Simulation summary

Calculations on an atomically thin sheet of Hf<sub>2</sub>SeTe<sub>3</sub> (space group Pm) (N = 2 layers) with rVV10 yield a calculated E<sub>gap</sub> of 0.00 eV. With hybrid DFT (HSE06), we obtain for the neutral V<sub>Rh</sub> defect in LaYRh<sub>2</sub>Ge<sub>4</sub> (space group C2/m) (32-atom supercell, referenced to the pure elements) (remark: doubtful: it includes the strain energy of another functional's geometry) an E<sub>f</sub> of 2.94 eV. Calculations on Si substituting for Ru in Ru2Al3 (space group I4/mmm) (1 in 10) with DFT (r2SCAN) yield a DOS within ~0.4 eV of E<sub>F</sub> of 0.292 states/eV per atom. Calculations on the (100) surface of CsAgS3 (space group C2/c) (11.2 Å film) with hybrid DFT (HSE06) yield an electron affinity (EA) of 5.12 eV. Calculations on Hg substituting for In in Sc4InAlN6 (space group P3m1) (1 in 4) with EV93 (remark: doubtful) yield a net spin magnetisation per cell of 0.322 μB and a largest atomic spin magnetic moment of 0.030 μB. With HSE06+D3(BJ), we obtain for the neutral O<sub>i</sub> defect in PtNb<sub>2</sub>Se<sub>6</sub> (space group C2/m) (calculated in a cell of 27 atoms) a DOS within ~0.4 eV of E<sub>F</sub> of 0.142 states/eV per atom. With DFT-PBEsol, we obtain for Na<sub>2</sub>CdGeO<sub>4</sub> (space group I-4) a C<sub>13</sub> of 62.07 GPa, a C<sub>33</sub> of 67.81 GPa, a C<sub>44</sub> of 39.36 GPa, a Voigt-Reuss-Hill Poisson ratio ν<sub>VRH</sub> of 0.357, a v<sub>L</sub> (polycrystal) of 4.752 km s⁻¹ and a v<sub>t</sub> (polycrystal) of 2.241 km s⁻¹. Calculations on a film, in (001) orientation, of AuAg<sub>4</sub> (parent-cubic {100} orientation, with a thickness of about 10 Å) with DFT (LDA) yield a workfunction of 4.60 eV. Calculations on Li substituting for Na (site 1 of 2) in Na2MnSiO4 (space group Pc) (1 in 8) with r2SCAN+rVV10 yield a net spin magnetisation per cell of 20 μB and a largest atomic spin magnetic moment of 4.177 μB. Calculations on a neutral In vacancy in IrInO4 (space group P2/c) (24-atom cell) with AM05 yield a DOS within ~0.4 eV of E<sub>F</sub> of 0.636 states/eV per atom. Calculations on TiTaNi<sub>2</sub>Al<sub>4</sub> (space group Pmm2) with DFT (LDA) yield a DOS within ~0.4 eV of E<sub>F</sub> of 0.696 states/eV per atom. Calculations on D022 MoNi<sub>3</sub> with DFT (r2SCAN) yield a DOS within ~0.4 eV of E<sub>F</sub> of 0.747 states/eV per atom. With MACE-MPA-0 (machine-learned potential), we obtain for BaN<sub>3</sub>Cl (space group P2<sub>1</sub>/m) a formation energy per atom of -1.02 eV/atom. Calculations on the (100) face of TiPtAuCu (space group I-4m2) (11.7 Å thin film) with DFT (r2SCAN) (remark: doubtful) yield a DOS within ~0.2 eV of E<sub>F</sub> of 0.699 states/eV per atom. With DFT (r2SCAN), we obtain for the neutral V<sub>Al</sub> defect in MgAl<sub>2</sub>GeN<sub>4</sub> (space group I-42m) (calculated in a cell of 40 atoms) a mean radial shift ⟨Δr⟩ of the defect's first neighbours (negative if inward) of 0.263 angstrom and a largest displacement magnitude among host-lattice atoms of 0.263 angstrom. Calculations on the (010) surface of Ag2HgSnS3Te (space group Cm) (12.3 Å film) with BEEF-vdW yield a calculated E<sub>gap</sub> of 0.85 eV.